Simulation summary

We ran PBEsol on a neutral Rb vacancy in Rb2MnHgCl6 [R-3] (30-atom cell, from the pure elements) (remark: not the ground state) and found that its formation enthalpy is 3.7 eV.
We ran PBEsol on a neutral La-on-Au antisite (12-fold site) in LaAu9Zn3 [P-1] (26-atom cell, from the pure elements) and found that its formation enthalpy is -0.1 eV.
We ran PET-OMat-S (machine-learned potential) on a neutral native Mg interstitial ($\mathrm{Mg_{i}}$) in Pd$_5$MgSrP$_2$ [P4/mmm, tetragonal] (relative to the pure elements, supercell of 36 atoms) and found that its formation enthalpy is 2.4 eV.
We ran r2SCAN+D3(BJ)-ATM on a neutral As vacancy (VAs) (site 1 of 3) in Ga$_7$InP$_5$As$_3$ [Cm, monoclinic] (relative to the pure elements, supercell of 32 atoms) and found that its formation enthalpy is 3.6 eV.
When a neutral Ca vacancy (VCa) (site 1 of 2) in PtCa$_2$Si [R3m, rhombohedral] (relative to the pure elements, supercell of 28 atoms) is calculated with r2SCAN, the formation enthalpy is 2.5 eV.
When a neutral Ca vacancy (VCa) in TiCa$_2$O$_4$ [Fddd, orthorhombic] (relative to the pure elements, supercell of 28 atoms) is calculated with r2SCAN+rVV10 (remark: doubtful: it includes the strain energy of another functional's geometry), the formation enthalpy is 10.4 eV.
When a neutral Cr vacancy (VCr) in chromium gallium carbide (Cr$_2$GaC) [R$\bar{3}$m, rhombohedral] (relative to the pure elements, supercell of 28 atoms) is calculated with r2SCAN (remark: doubtful: it includes the strain energy of another functional's geometry), the formation enthalpy is 0.6 eV.
When a neutral Na vacancy (VNa) in NaRb$_2$AsF$_6$ [Fm$\bar{3}$m, cubic] (relative to the pure elements, supercell of 40 atoms) is calculated with r2SCAN (remark: doubtful: it includes the strain energy of another functional's geometry), the formation enthalpy is 4.6 eV.
We ran HSE06 on a neutral C interstitial in MgPd2Cu [P4/mmm] (32-atom cell, from the pure elements) (remark: doubtful: it includes the strain energy of another functional's geometry) and found that its formation enthalpy is 2.5 eV.
When a neutral N vacancy (VN) (site 6 of 6) in AlGa$_2$N$_3$ [Pm, monoclinic] (relative to the pure elements, supercell of 24 atoms) is calculated with LAK (remark: doubtful: it includes the strain energy of another functional's geometry), the formation enthalpy is 4.0 eV.
When a neutral B antisite on the Pt site (BPt) in Ni$_6$Pt$_2$LaCaB$_2$ [P6/mmm, hexagonal] (relative to the pure elements, supercell of 36 atoms) is calculated with r2SCAN, the formation enthalpy is 2.2 eV.
When a neutral Nb antisite on the Co site (NbCo) in Al$_5$CoNb [P4/mmm, tetragonal] (relative to the pure elements, supercell of 28 atoms) is calculated with r2SCAN+rVV10, the formation enthalpy is 3.5 eV.
When a neutral H interstitial ($\mathrm{H_{i}}$) in InCu$_4$Pd [F$\bar{4}$3m, cubic] (relative to the pure elements, supercell of 24 atoms) is calculated with SevenNet-0 (machine-learned potential), the formation enthalpy is 0.1 eV.
We ran LDA on a neutral native S interstitial ($\mathrm{S_{i}}$) in Cd$_5$PbS$_6$ [Pm, monoclinic] (relative to the pure elements, supercell of 24 atoms) (remark: doubtful: it includes the strain energy of another functional's geometry) and found that its formation enthalpy is 1.4 eV.
When a neutral Se vacancy (site 2 of 3) in a sheet of WMoSSe3 (36-atom cell, from the pure elements) is calculated with PBEsol, the formation enthalpy is 2.7 eV.
We ran PBEsol on a neutral Ga vacancy (VGa) (next to 1 As and 3 P) in Ga$_6$P$_5$As [P2, monoclinic] (relative to the pure elements, supercell of 24 atoms) (remark: doubtful: it relaxed to a cell whose proportions differ from the given one's by over 8%) and found that its formation enthalpy is 3.9 eV.